Simulation summary

SiO2 on Si(001) under 1.5% biaxial tension, Si dangling bond (backed by three Si, a centre of the Pb family) near the interface, 0.9 Å from interface 1 on the Si side
functional: HSE06
remark: one site in one model; this method failed its lab check
defect level (0/-1) above EV of silicon: 0.80 eV
energy from the 0/-1 defect level up to the conduction band minimum of silicon: 0.08 eV
(0/-1) charge transition level above the VBM of amorphous SiO2: 4.31 eV
CTL (0/-1) depth below the a-SiO2 CBM: 3.16 eV

O vacancy near the interface of HfO2/SiO2 on the (001) surface of Si, 0.2 Å into the Si from interface 4, the lower (001) face of Si against SiO2, at a site bonded to 2 Si
functional: HISS
remark: one site in one model; one charge is only metastable; the same calculation in HSE06 missed its lab check
defect level (0/-1) above EV of silicon: 2.97 eV
defect level (0/-2) above EV of silicon: 2.32 eV
defect level (-1/-2) above EV of silicon: 1.68 eV

H interstitial near the Si4O5N2–Si(001) interface, 1.3 Å on the Si side of interface 1, coordinated by 1 Si at charge +1 and by 1 Si at charge -1
functional: r²SCAN
remark: one site in one model; one charge is only metastable; includes a wider rearrangement of the stack; a lower state of another sort isn't counted; not converged with the cell's size; its depth differs with its charge; the same calculation in HSE06 missed its lab check
defect level (0/-1) above EV of silicon: -0.44 eV

H interstitial near the HfO2–Si(001) interface, d = 3.7 Å into Si from interface 1, upper HfO2/Si(001) face, 2-fold Si coordination for q = +1, 1-fold for q = -1
functional: HSE06
remark: one site in one model; its depth differs with its charge; this method missed its lab check
defect level (+1/-1) above EV of silicon: 0.81 eV
energy from the +1/-1 defect level up to the conduction band minimum of silicon: 0.32 eV
(+1/-1) charge transition level above the VBM of amorphous HfO2: 3.02 eV
CTL (+1/-1) depth below the a-HfO2 CBM: 2.53 eV